vdW-DF-cx run on CdI2-type nickel(IV) oxide finished: calculated widest gap near the Fermi level = 0.837 eV, calculated gap between filled and empty levels = 0.837 eV
HSE06+D3 run on Si₂S₃Se in Cm, monoclinic, O_{S} (site 1 of 3), 16.7% O finished: calculated widest gap near the Fermi level = 4.021 eV, calculated gap between filled and empty levels = 4.021 eV
hybrid DFT (HSE06) run on KMnSbCl₆ in P312, trigonal finished: calculated widest gap near the Fermi level = 4.221 eV, calculated gap between filled and empty levels = 4.221 eV, largest spin moment on one atom = 4.574 μB
r²SCAN+D4 run on CuSeO₄ (cupric selenate) in P1̄, triclinic, N_{O} (site 2 of 4), 1 in 24 finished: calculated widest gap near the Fermi level = 1.000 eV, calculated gap between filled and empty levels = 0.683 eV
hybrid DFT (HSE06) run on GaAl2P3 in P21 finished: calculated widest gap near the Fermi level = 2.477 eV, calculated gap between filled and empty levels = 2.477 eV
HLE17 run on MgSb2P2O10 in P1, Ge substituting for P (site 1 of 2), 1 in 6 finished: calculated widest gap near the Fermi level = 1.512 eV, calculated gap between filled and empty levels = 0.416 eV
hybrid DFT (HSE06) run on Tl₂ZrBr₆ in C2/m, monoclinic, Zn_{Tl}, 1 in 8 finished: calculated widest gap near the Fermi level = 2.575 eV, calculated gap between filled and empty levels = 0.822 eV, net spin moment of the cell = 1 μB, largest spin moment on one atom = 0.607 μB
hybrid DFT (HSE06) run on BaCaZnBi2 in Cmc21 finished: calculated widest gap near the Fermi level = 0.408 eV, calculated gap between filled and empty levels = 0.408 eV
RS-DDH run on FrAsH in C2/m, monoclinic, V_{H}[0], 36-atom cell (remark: doubtful) finished: calculated widest gap near the Fermi level = 1.218 eV
hybrid DFT (HSE06) run on AuCuIn₂Te₄ in I4̄, tetragonal finished: calculated widest gap near the Fermi level = 0.621 eV, calculated gap between filled and empty levels = 0.621 eV
HISS run on NaMg₂AlS₄ in I4̄2m, tetragonal finished: calculated widest gap near the Fermi level = 5.044 eV, calculated gap between filled and empty levels = 5.044 eV
DFT (r2SCAN) run on K₂TlGaF₆ in R3̄, rhombohedral, Se_{F}, 1 in 18 finished: calculated widest gap near the Fermi level = 3.171 eV, calculated gap between filled and empty levels = 0.509 eV
HISS run on PtCl₂Br₂ in P1̄, triclinic finished: calculated widest gap near the Fermi level = 2.053 eV, calculated gap between filled and empty levels = 2.053 eV
r²SCAN+rVV10 run on CdZn5O6 in Cm, neutral O vacancy (site 6 of 6), 24-atom cell finished: calculated widest gap near the Fermi level = 1.125 eV, calculated gap between filled and empty levels = 1.125 eV
DD-PBE0 run on Sr₄SSe₃ in P2/c, monoclinic finished: calculated widest gap near the Fermi level = 3.601 eV, calculated gap between filled and empty levels = 3.601 eV
BEEF-vdW run on CaY2O4 in Fd-3m finished: calculated widest gap near the Fermi level = 4.368 eV, calculated gap between filled and empty levels = 4.368 eV
hybrid DFT (HSE06) run on Hg₁₄BiSe₉Te₆ in Cm, monoclinic finished: calculated widest gap near the Fermi level = 0.289 eV, calculated gap between filled and empty levels = 0.000 eV
DFT (PBEsol) run on Zn₄SeTe₃ in P4̄3m, cubic, As_{Se}, 1 in 4 finished: calculated widest gap near the Fermi level = 1.026 eV, calculated gap between filled and empty levels = 0.000 eV
DFT-LDA run on CsKZnSn in Amm2, orthorhombic finished: calculated widest gap near the Fermi level = 0.246 eV, calculated gap between filled and empty levels = 0.246 eV
DFT (PBEsol) run on LiLa₂O₃H in Immm, orthorhombic, Zr_{La}, 25% Zr finished: calculated widest gap near the Fermi level = 2.054 eV, calculated gap between filled and empty levels = 0.000 eV
hybrid DFT (HSE06) run on Li4OsH6 in R-3c finished: calculated widest gap near the Fermi level = 4.025 eV, calculated gap between filled and empty levels = 4.025 eV
MVS run on Ba₂FeNbO₆ (barium ferroniobate) in Fm3̄m, cubic (remark: not the ground state) finished: calculated widest gap near the Fermi level = 1.205 eV, calculated gap between filled and empty levels = 1.205 eV
DD-RSH-CAM run on Pb₃Zr₂TiO₉ in Cm, monoclinic finished: calculated widest gap near the Fermi level = 4.790 eV, calculated gap between filled and empty levels = 4.790 eV
r²SCAN+rVV10 run on Cd₅Zn₂Se₃Te₄ in R3m, rhombohedral finished: calculated widest gap near the Fermi level = 0.606 eV, calculated gap between filled and empty levels = 0.606 eV
hybrid DFT (HSE06) run on wurtzite zinc monoxide in P6₃mc, hexagonal finished: calculated widest gap near the Fermi level = 2.522 eV, calculated gap between filled and empty levels = 2.522 eV [expt.: band gap 3.4 eV (298 K)]
mBJ run on B₅SbAs₄ in R3m, rhombohedral, V_{B}[0] (site 3 of 5), 30-atom cell finished: calculated widest gap near the Fermi level = 0.617 eV, calculated gap between filled and empty levels = 0.000 eV
DD-r²SCANH run on CuIrGeS₄ in Imma, orthorhombic, V_{S}[0] (next to 1 Cu, 1 Ge and 2 Ir), 28-atom cell finished: calculated widest gap near the Fermi level = 1.089 eV, calculated gap between filled and empty levels = 1.089 eV
hybrid DFT (HSE06) run on Ge₃SSeTe in P1, triclinic, Te_{Se}[0] (3-fold site), 36-atom cell finished: calculated widest gap near the Fermi level = 0.610 eV, calculated gap between filled and empty levels = 0.610 eV
DFT (PBEsol) run on Cd₂SSe in Pmm2, orthorhombic, V_{Cd}[0] (next to 4 Se), 24-atom cell finished: calculated widest gap near the Fermi level = 0.645 eV, calculated gap between filled and empty levels = 0.000 eV
hybrid DFT (HSE06) run on HfSn2Pt2S10 in P3m1, neutral Cu interstitial, 45-atom cell finished: calculated widest gap near the Fermi level = 0.476 eV, calculated gap between filled and empty levels = 0.000 eV
r²SCAN+D3(BJ)-ATM run on CaSiN₂ (calcium silicon nitride) in Pna2₁, orthorhombic, O_{N} (site 1 of 2), 1 in 16 finished: calculated widest gap near the Fermi level = 3.679 eV, calculated gap between filled and empty levels = 0.000 eV [expt.: undoped CaSiN2 (orthorhombic, Pbca): optical gap 4.16 eV (powder, diffuse reflection spectrum)]
hybrid DFT (HSE06) run on SrSnF6 in P312, Pb substituting for Sn, 1 in 6 finished: calculated widest gap near the Fermi level = 6.618 eV, calculated gap between filled and empty levels = 6.618 eV